## GaS (R-3m, No. 166)
LDA (VWN) results
remark: doubtful: it includes the strain energy of another functional's geometry
energy relative to the P63/mmc structure: 6.27 meV/atom

## ZrN (P-6m2)
PET-OMat-S (machine-learned potential) results
energy relative to the P63/mmc structure: 336.3 meV/atom

## C (Fd-3m, No. 227)
LDA (VWN) results
remark: doubtful: it includes the strain energy of another functional's geometry
energy relative to the P63/mmc structure: -10.65 meV/atom

## GeC (P-6m2, No. 187)
r2SCAN meta-GGA results
remark: doubtful: it includes the strain energy of another functional's geometry
energy relative to the P63/mmc structure: 815.5 meV/atom

## CuSe (F-43m, No. 216)
PET-OMat-S (machine-learned potential) results
remark: doubtful: it includes the strain energy of another functional's geometry
energy relative to the P63/mmc structure: -8.39 meV/atom

## 2H-Ag, hexagonal close-packed starting structure
revPBE results
remark: doubtful: it includes the strain energy of another functional's geometry
energy relative to the P63/mmc structure: 0.92 meV/atom

## rutile-type WO2
r2SCAN meta-GGA results
remark: doubtful: it includes the strain energy of another functional's geometry
energy relative to the P63/mmc structure: 46.48 meV/atom

## bcc Al
SevenNet-0 (machine-learned potential) results
energy relative to the P63/mmc structure: 48.80 meV/atom

## beta-K2CO3
PET-MAD-S 1.6 (machine-learned potential) results
energy relative to the P63/mmc structure: -12.73 meV/atom

## BN (P63/mmc, No. 194), NiAs-type input structure
DFT-LDA results
energy relative to the P63/mmc structure: 1683 meV/atom

## rock-salt SrO (Fm-3m)
RPBE results
energy relative to the P63/mmc structure: -94.43 meV/atom

## InTe (Fm-3m)
PBE+D3(BJ) results
remark: doubtful
energy relative to the P63/mmc structure: -32.70 meV/atom

## alpha-cristobalite GeO2 (P41212, No. 92)
DFT-LDA results
remark: doubtful: it includes the strain energy of another functional's geometry
energy relative to the P63/mmc structure: -153.5 meV/atom

## Na2Te (Pnma, No. 62)
DFT-LDA results
remark: doubtful: it includes the strain energy of another functional's geometry
energy relative to the P63/mmc structure: -36.25 meV/atom

## zb-CrSb
r2SCAN meta-GGA results
remark: doubtful: it includes the strain energy of another functional's geometry
energy relative to the P63/mmc structure: 452.1 meV/atom

## Mg (Im-3m)
revPBE results
remark: doubtful: it includes the strain energy of another functional's geometry
energy relative to the P63/mmc structure: 16.90 meV/atom

## FeSe (P63mc)
r2SCAN meta-GGA results
remark: not the ground state; doubtful: it includes the strain energy of another functional's geometry
energy relative to the P63/mmc structure: -52.02 meV/atom

## GaTe (R3m, No. 160)
PET-OMat-S (machine-learned potential) results
remark: doubtful: it includes the strain energy of another functional's geometry
energy relative to the P63/mmc structure: 0.49 meV/atom

## C15 MgZn2, initial space group Fd-3m
GGA-PBEsol results
remark: doubtful
energy relative to the P63/mmc structure: 1.04 meV/atom

## Cu (Cmcm)
PBE+D3(BJ) results
remark: doubtful: it includes the strain energy of another functional's geometry
energy relative to the P63/mmc structure: 162.3 meV/atom

## zinc-blende HfN
PET-OMAD-S (machine-learned potential) results
energy relative to the P63/mmc structure: 305.3 meV/atom

## TiP (Fm-3m, No. 225), initial structure: rock salt
AM05 results
remark: doubtful: it includes the strain energy of another functional's geometry
energy relative to the P63/mmc structure: -33.89 meV/atom

## InS (C2/m, No. 12)
rev-vdW-DF2 results
remark: doubtful: it includes the strain energy of another functional's geometry
energy relative to the P63/mmc structure: -7.03 meV/atom

## Na2O (Pnma, No. 62)
GGA-PBEsol results
remark: doubtful: it includes the strain energy of another functional's geometry
energy relative to the P63/mmc structure: -92.41 meV/atom